Calculated properties

formula, space group, system, functional, surface energy [J/m2]
Fe13Rh3, #123, (101)-oriented surface, r²SCAN, 2.43